Calculations on layered hexagonal GaN alloyed with Li and Ta (8.33% and 8.33% of the cation sublattice, respectively), flat layers imposed (0 GPa, Ga₄₀Li₄Ta₄N₄₈ quasirandom supercell, single configuration) with r2SCAN+rVV10 yield a mean Bader charge on Ga atoms of 1.69 e, a mean Bader charge on Li atoms of 0.88 e, a mean Bader charge on Ta atoms of 2.56 e and a mean Bader charge on N atoms of -1.70 e.
With r2SCAN+rVV10, we obtain for (Be, Sn)-codoped GaN in the rocksalt structure (4.17% and 4.17% of cation sites, respectively) (0 GPa, Ga₄₄Be₂Sn₂N₄₈ quasirandom supercell, single configuration) a mean Bader charge on Ga atoms of 1.76 e, a mean Bader charge on Sn atoms of 2.26 e, a mean Bader charge on Be atoms of 1.73 e and a mean Bader charge on N atoms of -1.78 e.